Calculated properties

Formula; Symmetry; Case; Functional; Remark; Result
Cd4 O1 S3(110) surface; Pmn2_1, #31; S termination above Cd and S; DFT-r2SCAN; -; tensile surface stress τ averaged over in-plane directions 0.4 N/m
Te; R-3, #148; substitutional O dopant, at the defect's most favorable μ limit; r²SCAN+rVV10 with HSE06 band edges; further charges may be stable; "formation energy at the VBM for charge state 0 1.26 eV; formation energy at the VBM for charge state -2 2.39 eV"
Se5 Te1; C2, #5; Cl substituting for Se, Wyckoff position 4c at (0.11, 0.62, 0.82); r²SCAN+rVV10 with HSE06 band edges; -; "number of unpaired electrons in the +1 charge state 0.00; number of unpaired electrons in the 0 charge state 1; number of unpaired electrons in the -1 charge state 0.00"
La2NiO3F2; Cccm; (131) surface, ending in OF over F; r²SCAN+U; -; "surface LUMO depth below the bulk conduction band minimum 0.41 eV; tensile surface stress τ averaged over in-plane directions 1.0 N/m"
Y2HfO5 (yttrium hafnium oxide); Cmcm, #63; (001) surface plane, Y termination above O, from the bulk band edges; DFT-HSE06; -; electron affinity χ -0.6 eV
CaRhIn4; Pmma; (100) surface, ending in half a plane of In over In and CaRhIn; DFT-r2SCAN; -; outward shift δz of outer In atoms with respect to mid-slab 0.21 Å
Y2Ru2In intermetallic; Immm, #71; (011) surface plane, a half-occupied layer of In termination above YRu; DFT-r2SCAN; -; outward shift δz of outer In atoms with respect to mid-slab -0.05 Å
As1 P5; Cm, #8; C substituting for P, Wyck. 2a, frac. coords. 0.6 0 0.7, most defect-favoring growth limit; r²SCAN+rVV10 with HSE06 band edges; -; "formation energy at the VBM for charge state 0 2.14 eV; formation energy at the VBM for charge state -1 2.20 eV"
Sr2Zn2As3 (strontium zinc arsenide); C2/m, #12; neutral As monovacancy, As-rich chemical potentials, position 4i, (x, y, z) = (0.43, 0, 0.38); DFT-r2SCAN; -; defect formation energy 1.8 eV
InAl7N8 (indium aluminum nitride); Cm, #8; Si substituting for Al, 4b site (0.25, 0.25, 0.5), in equilibrium with the compound's decomposition products; r²SCAN with HSE06 band edges; -; defect formation enthalpy with the Fermi energy at midgap -0.02 eV
Fe3Co4Ge (iron cobalt germanide); P4/mmm, #123; (001) surface plane, a half-occupied layer of FeGe termination above 2 Co; DFT-r2SCAN; -; work function φ 4.2 eV
Ba2InAlO5 (barium indium aluminum oxide); P6_3/mmc, #194; (0001) surface plane, a half-occupied layer of BaO termination above Al, from the bulk band edges; DFT-HSE06; -; ionization potential (IP) 5.0 eV
monoclinic HfO2; P2_1/c, #14; Nb substituting for Hf neighboring In substituting for Hf; DFT-HSE06; -; "total magnetization for charge state q = +1 1 Bohr magnetons; total magnetization for charge state q = 0 0 Bohr magnetons; total magnetization for charge state q = -1 1 Bohr magnetons; total magnetization for charge state q = -2 2 Bohr magnetons"
alpha-quartz SiO2; P3_221, #154; C substituting for Si neighboring Al substituting for Si; DFT-HSE06; -; "E_bind (positive means attraction) for Fermi level at the valence band maximum 0.62 eV; E_bind (positive means attraction) for Fermi level in the middle of the gap 0.43 eV; E_bind (positive means attraction) for neutral defects 1.14 eV"
As5 Ba8 Se1(101) surface; I-4, #82; a half-occupied layer of As termination above Ba and Se; r²SCAN+rVV10; -; work function φ 3.1 eV
YAl intermetallic; Cmcm, #63; (110) surface plane, Y termination above Al; DFT-r2SCAN; -; work function φ 2.4 eV
MnPd2O6 (manganese palladium oxide); P-31m, #162; (0001) surface plane, 3 O termination above MnPd2; r²SCAN+rVV10; -; outward shift δz of outer O atoms with respect to mid-slab 0.01 Å
LaMgRh; Pnma; (001) surface, ending in LaMgRh over Mg; DFT-r2SCAN; -; tensile surface stress τ averaged over in-plane directions 0.2 N/m
hexagonal GaN; -; H at an interstitial site neighboring a N monovacancy; DFT-r2SCAN; the atom fills the vacancy; E_bind (positive means attraction) for (V_N-H_i)⁺² formed from V_N⁺¹ + H_i⁺¹ 0.85 eV
Sb1 Sc1 Te3; Pnma, #62; Eu substituting for Sb, at the defect's most favorable μ limit; r²SCAN+rVV10 with HSE06 band edges; further charges may be stable; "formation energy at the VBM for charge state 0 0.65 eV; formation energy at the VBM for charge state -1 0.84 eV"
MgSn2O3 (magnesium tin oxide); Pnma, #62; O monovacancy, Wyckoff position 4c at (0.09, 0.25, 0.05); r²SCAN with HSE06 band edges; further charges may be stable; spectral width of the emission at T = 300 K (e⁻ capture, initial q = +1) 0.40 eV
Ag2 Al2 Se3 Te1(110) surface; C2, #5; Te termination above Al, from the bulk band edges; DFT-HSE06; -; ionization potential (IP) 6.2 eV
NpPd3 intermetallic; Pm-3m, #221; (110) surface plane, a half-occupied layer of Pd termination above NpPd; DFT-r2SCAN; -; surface energy γ 1.6 J/m2
CuAu-ordered Ga2AsP; P-4m2, #115; Ga vacancy (V_Ga) diffusion, ion charge: 3, path: the easiest; r²SCAN on a learned potential's paths; -; migration energy 1.94 eV